{"compound": "Cr4GeC2As(11-20) surface", "space_group": "P-6m2, No. 187", "system": "4.4 Å thick film", "method": "r²SCAN", "calculated bandgap [eV]": 0.00}
{"compound": "intermetallic MoRuAl", "space_group": "I4mm, No. 107", "method": "HSE", "calculated bandgap [eV]": 0.00}
{"compound": "Cd3O2S", "space_group": "Cc", "system": "(010) surface, 5.7 Å film", "method": "HSE", "calculated bandgap [eV]": 2.48}
{"compound": "InGa2P3 (indium gallium phosphide)", "space_group": "C2/m, No. 12", "system": "(100)-oriented surface, 17.9 Å thick film", "method": "r²SCAN+D3(BJ)", "calculated bandgap [eV]": 0.75}